DFT results

crystal & symmetry & case & method & remark & result \\
\hline
CaLaZn & No. 107 & - & DFT (PBEsol) & without LO-TO splitting & highest Γ-point phonon frequency 151 cm⁻¹ \\
BaMgCu$_2$P$_2$ & No. 164 & biaxially strained by +1% in the (11$\bar{2}$0) plane, cell otherwise fixed & HSE06 hybrid DFT & - & total energy per atom referenced to zero strain 1.989 meV per atom; direction-averaged in-plane stress σ$_{ip}$ (positive for tension) 1.656 GPa \\
Ga$_7$P$_3$As$_2$Sb$_2$ & No. 160 & - & r2SCAN meta-GGA & - & formation energy -0.36 eV atom⁻¹ \\
ordered Mg$_{0.25}$Zn$_{0.75}$Te & No. 156 & - & PET-OMat-S (machine-learned potential) & - & average κ$_L$ at 300 K 9.165 W/(m K); κ$_{lat}$ ⊥ c at 300 K 9.935 W/(m K); lattice thermal conductivity in the c direction at 300 K 7.626 W/(m K); isotropic average of the lattice thermal conductivity tensor at 300 K in the absence of isotopic disorder 9.426 W/(m K) \\
BaN$_6$ & No. 70 & using the CaN$_6$ cell parameters & r2SCAN meta-GGA & - & average nearest-neighbor distance 1.358 Å; average distance from the Ba site to its 8 nearest neighbors 2.615 Å \\
TiIrRhIn & I-4m2 & +0.5% biaxial strain in the (001) plane & DFT (PBEsol) & - & average volume per atom 15.4 Å³/atom \\
Au$_4$SnGe$_3$As$_4$ & No. 1 & - & DFT (PBEsol) & - & average volume per atom 22.0 Å³/atom \\
ordered Sb$_2$Se$_{0.5}$Te$_{2.5}$ & No. 12 & - & DFT (PBEsol) & - & lowest q = 0 optical phonon frequency ν$_{opt}$ (minus sign if imaginary) -40.28 cm⁻¹ \\
Ti & No. 191 & uniaxial [0001] strain of +1.5%, laterally clamped & PET-MAD-S 1.6 (machine-learned potential) & without LO-TO splitting & highest Γ-point phonon frequency 211 cm⁻¹ \\
Cd$_3$HgS$_2$Se$_2$ & No. 160 & - & Stillinger-Weber (force field) & - & compression modulus 59 GPa \\
Cs2ScO6Cl & Fm-3m & - & MACE-MPA-0 (machine-learned potential) & without LO-TO splitting & highest Γ-point phonon frequency 300 cm⁻¹ \\
BaSn$_2$ & No. 227 & - & DFT (PBEsol) & - & formation energy -0.61 eV atom⁻¹ \\